{"formula": "Ag2 Bi2 S3 Se3 Sr2", "sg": "Pm", "xc": "DFT-PBEsol", "electron effective mass m* [m0]": 0.28}
{"formula": "Hf1 O2", "case": "freestanding sheet", "xc": "DFT-PBEsol", "E_vac − E_VBM [eV]": 7.95}